Calculated properties

The reaction N2H4 → NH2* + NH2* (dissociative adsorption) on Al(111) surface, no adsorbates or surface termination groups (A = 1.10 nm² per surface cell) was studied in r2SCAN+rVV10 (remark: a structure isn't fully relaxed), where its TS bond length of the N–N bond that is cleaved equals 1.75 Å and its lower bound on the imaginary frequency of the transition state equals 704 cm⁻¹.